When InGaSe2 (I222) is calculated with PET-MAD-S 1.6 (machine-learned potential), the lowest q = 0 optical phonon frequency ν_opt (minus sign if imaginary) is -48.58 cm^-1. We ran MACE-MPA-0 (machine-learned potential) on rhombohedral ordered Cd0.4Zn0.6Se0.2Te0.8 (R3m, #160) and found that its G_VRH is 17.02 GPa, its Young's modulus (Voigt–Reuss–Hill average) is 45.00 GPa, its Poisson's ratio from the Hill-averaged bulk and shear moduli is 0.322, its longitudinal sound velocity v_l (polycrystalline) is 3.475 km s⁻¹, its transverse sound velocity v_t of the polycrystalline aggregate is 1.779 km s⁻¹ and its Debye temperature derived from elastic moduli is 188.4 K. When rhombohedral GeSi13 (R3m, #160) ((0001) in-plane biaxial strain of -2%) is calculated with PET-OMAD-S (machine-learned potential), the strain energy per atom is 9.931 meV/atom and the mean in-plane stress σ_∥ (positive = tensile) is -4.016 GPa. We ran PET-OMat-S+D3(BJ) (machine-learned potential) on monoclinic ordered ZnS0.25Se0.5Te0.25 (Pm, #6) (remark: without LO-TO splitting) and found that its highest phonon wavenumber at q = 0 (without LO–TO splitting) is 301 cm^-1. We ran PW91 on monoclinic AsIn3PSb (Pm, #6) and found that its formation energy is -0.2 eV atom⁻¹. When B2 ruthenium monosilicide (-4.5% [001] uniaxial strain) is calculated with DFT-PBEsol, the calculated density is 8.880 g/cm³, the average distance from each atom to its closest neighbor is 2.505 Å, the minimum first-shell distance around Si is 2.505 Å, the maximum distance from Si to its first-shell neighbors is 2.505 Å and the average lateral strain is 1.067 %. Experimentally, unstrained RuSi (β, B2, Pm-3m) has a density of 8.5 g/cm³. When LuTi2S4I (P4/mmm) is calculated with DFT-PBEsol, the calculated band gap E_g is 0.0 eV. When SnMgS2 (P4mm) is calculated with r2SCAN+rVV10, the mean atomic volume is 25 Å^3/atom.